1. (Zn, Mo)-codoped w-AlN with Zn on 12.5% and Mo on 4.17% of cation sites, zero external stress, single Al40Zn6Mo2N48 SQS cell, concerted ferroelectric switching via layered hexagonal geometry: HSE06 on r²SCAN+rVV10 geometries (remark: not checked against measurements; a structure has almost no gap, so the k-mesh may be too coarse) barrier height for polarization switching 188.4 meV per formula unit
2. polar orthorhombic ZrO2 (space group 29) with a cation-site Si fraction of 3.12%, stress-free, single Zr31SiO64 special quasirandom structure, collective polarization reversal through the Pbcm intermediate with oxygen crossing the cation planes: r²SCAN+rVV10 (remark: not checked against measurements) barrier height for polarization switching 142.6 meV per formula unit, ΔE(reversed − initial), same dopant site occupancy 0.1 meV per formula unit, switched charge density along c divided by two (P_s) 72.6 μC/cm²
3. polar orthorhombic ZrO2 (space group 29) with cation-site Ca at 3.12% and compensating O vacancies on 1.56% of the O sublattice, (111) film, ε_xx = ε_yy = 0%, single SQS cell (Zr31CaO63), lowest unconstrained switching pathway found, 32 f.u. switched: DFT (LDA) (remark: not checked against measurements) barrier height for polarization switching 21.1 meV per formula unit
4. polar orthorhombic (Pca21) ZrO2, (111) orientation, +3% biaxial strain, uniform P reversal, SA pathway (O across the cation planes) via Pbcm: DFT-r2SCAN (remark: not checked against measurements) barrier height for polarization switching 177.0 meV per formula unit, switched charge density along c divided by two (P_s) 77.7 μC/cm²
5. Hf0.5Zr0.5O2 in the polar orthorhombic Pca2_1 structure with La replacing 12.5% and Ti replacing 6.25% of the cations, charge-balanced by vacancies on 3.12% of the O sites, all stresses relaxed to zero, one SQS model Hf13Zr13La4Ti2O62, homogeneous (not domain-wall) switching with polar and spacer layers swapped: DFT-r2SCAN (remark: not checked against measurements) barrier height for polarization switching 43.0 meV per formula unit, ΔE(reversed − initial), same dopant site occupancy 38.8 meV per formula unit, switched charge density along c divided by two (P_s) 38.6 μC/cm²
6. wurtzite AlN containing 66.7 at.% gallium relative to total cations, zero external stress, single Ga32Al16N48 SQS cell, concerted ferroelectric switching via layered hexagonal geometry: r²SCAN+rVV10 (remark: not checked against measurements) barrier height for polarization switching 434.1 meV per formula unit, ΔE(reversed − initial), same dopant site occupancy 0.0 meV per formula unit
7. ZrO2 in the polar orthorhombic Pca2_1 structure with La replacing 6.25% and Si replacing 3.12% of the cations, charge-balanced by vacancies on 1.56% of the O sites, stress-free, single Zr29La2SiO63 special quasirandom structure, collective polarization reversal through the Pbcm intermediate with oxygen crossing the cation planes: r²SCAN+rVV10 (remark: not checked against measurements) barrier height for polarization switching 120.6 meV per formula unit, ΔE(reversed − initial), same dopant site occupancy 25.2 meV per formula unit, switched charge density along c divided by two (P_s) 73.6 μC/cm²
8. polar orthorhombic (Pca21) HfO2 with Mg on 3.12% of the cation sites and compensating vacancies on 1.56% of the O sites, (001) film at -3% biaxial strain, one quasi-random Hf31MgO63 cell, uniform polarization reversal through the tetragonal structure: HSE06 on r²SCAN+rVV10 geometries (remark: not checked against measurements) barrier height for polarization switching 66.2 meV per formula unit
9. polar orthorhombic HfO2 (space group 29) with cation-site Y at 12.5% and compensating O vacancies on 3.12% of the O sublattice, all stresses relaxed to zero, one SQS model Hf28Y4O62, homogeneous (not domain-wall) switching with polar and spacer layers swapped: DFT-r2SCAN (remark: not checked against measurements) barrier height for polarization switching 48.8 meV per formula unit, ΔE(reversed − initial), same dopant site occupancy 39.8 meV per formula unit, switched charge density along c divided by two (P_s) 41.2 μC/cm²
10. wurtzite GaN containing 8.33 at.% boron relative to total cations, (0001) film with ε_xx = ε_yy = -2% in the film plane, one Ga44B4N48 SQS supercell, all dipoles reversed together via the layered hexagonal structure: HSE06 on r²SCAN+rVV10 geometries (remark: not checked against measurements) barrier height for polarization switching 530.3 meV per formula unit
11. polar orthorhombic ZrO2 with both Sn substitution (3.12% of cation sites) and uncompensated O-site vacancies (1.56% of O sites), all stresses relaxed to zero, one SQS model Zr31SnO63, homogeneous (not domain-wall) switching with polar and spacer layers swapped: r²SCAN+rVV10 (remark: not checked against measurements) barrier height for polarization switching 47.9 meV per formula unit, ΔE(reversed − initial), same dopant site occupancy 20.8 meV per formula unit, switched charge density along c divided by two (P_s) 51.0 μC/cm²
12. ZrO2 in the polar orthorhombic Pca2_1 structure with Gd replacing 6.25% and Ti replacing 3.12% of the cations, charge-balanced by vacancies on 1.56% of the O sites, 0 GPa, one Zr29Gd2TiO63 quasirandom supercell, lowest of the unconstrained ferroelectric switching paths found, 32 formula units: HSE06 on r²SCAN+rVV10 geometries (remark: not checked against measurements) barrier height for polarization switching 13.3 meV per formula unit
13. wurtzite Al0.67Sc0.33N with Ga on 16.7% of the cation sites, (0001) film at +2% biaxial strain, one quasi-random Al24Sc16Ga8N48 cell, lowest unconstrained path found for polarization reversal in 48 formula units: r²SCAN+rVV10 (remark: not checked against measurements) barrier height for polarization switching 62.4 meV per formula unit
14. polar orthorhombic (Pca21) ZrO2 with Gd on 3.12% of the cation sites and F on 1.56% of the anion sites, stress-free, one quasi-random Zr31GdO63F cell, uniform polarization reversal with oxygen crossing the cation planes, through Pbcm: DFT-r2SCAN (remark: not checked against measurements) barrier height for polarization switching 139.4 meV per formula unit, ΔE(reversed − initial), same dopant site occupancy -0.1 meV per formula unit, switched charge density along c divided by two (P_s) 66.9 μC/cm²
15. w-GaN with 8.33% As on the anion sublattice, stress: 0, cell: Ga48N44As4, polarization reversal path: lowest found without constraints, formula units switched: 48: r²SCAN+rVV10 (remark: not checked against measurements) barrier height for polarization switching 120.2 meV per formula unit
16. wurtzite Ga0.75Sc0.25N with Lu on 8.33% of the cation sites, stress-free, one quasi-random Ga32Sc12Lu4N48 cell, uniform polarization reversal through the layered hexagonal structure: DFT (LDA) (remark: not checked against measurements) barrier height for polarization switching 195.9 meV per formula unit, ΔE(reversed − initial), same dopant site occupancy 7.5 meV per formula unit, switched charge density along c divided by two (P_s) 116.6 μC/cm²
17. polar orthorhombic (Pca21) HfO2, (001) orientation, -2% biaxial strain, uniform P reversal, SA pathway (O across the cation planes) via Pbcm: DFT-r2SCAN (remark: not checked against measurements) barrier height for polarization switching 173.9 meV per formula unit, switched charge density along c divided by two (P_s) 67.8 μC/cm²
18. wurtzite Al0.67Sc0.33N containing 12.5 at.% lanthanum relative to total cations, 0 GPa, one Al26Sc16La6N48 quasirandom supercell, lowest of the unconstrained ferroelectric switching paths found, 48 formula units: DFT-PBEsol (remark: not checked against measurements) barrier height for polarization switching 37.5 meV per formula unit
19. (Ca, Hf)-codoped w-GaN with Ca on 8.33% and Hf on 8.33% of cation sites, 0 GPa, one Ga40Ca4Hf4N48 quasirandom supercell, lowest of the unconstrained ferroelectric switching paths found, 48 formula units: DFT-PBEsol (remark: not checked against measurements) barrier height for polarization switching 86.6 meV per formula unit
20. wurtzite AlN containing 83.3 at.% gallium relative to total cations, 0 GPa, one Ga40Al8N48 quasirandom supercell, lowest of the unconstrained ferroelectric switching paths found, 48 formula units: HSE06 on r²SCAN+rVV10 geometries (remark: not checked against measurements) barrier height for polarization switching 108.4 meV per formula unit
21. wurtzite GaN with Sr on 8.33% of the cation sites and Sn on 8.33% of the cation sites, stress-free, one quasi-random Ga40Sr4Sn4N48 cell, uniform polarization reversal through the layered hexagonal structure: DFT (LDA) (remark: not checked against measurements) barrier height for polarization switching 410.7 meV per formula unit, ΔE(reversed − initial), same dopant site occupancy 11.1 meV per formula unit, switched charge density along c divided by two (P_s) 127.4 μC/cm²
22. wurtzite AlN with In on 16.7% of the cation sites, (0001) film at +2% biaxial strain, one quasi-random Al40In8N48 cell, uniform polarization reversal through the layered hexagonal structure: DFT-PBEsol (remark: not checked against measurements) barrier height for polarization switching 336.0 meV per formula unit, ΔE(reversed − initial), same dopant site occupancy 0.1 meV per formula unit, switched charge density along c divided by two (P_s) 120.6 μC/cm²
23. wurtzite AlN with Ge on 12.5% of the cation sites and compensating vacancies on 4.17% of the cation sites, stress-free, one quasi-random Al40Ge6N48 cell, lowest unconstrained path found for polarization reversal in 48 formula units: HSE06 on r²SCAN+rVV10 geometries (remark: not checked against measurements) barrier height for polarization switching 80.1 meV per formula unit
24. HfO2 doped with 12.5% Ta (cation-site basis) in the polar orthorhombic Pca2_1 phase, with 3.12% cation vacancies (cation-site basis) as charge compensation, stress-free, single Hf27Ta4O64 special quasirandom structure, collective polarization reversal through the Pbcm intermediate with oxygen crossing the cation planes: HSE06 on r²SCAN+rVV10 geometries (remark: not checked against measurements) barrier height for polarization switching 188.4 meV per formula unit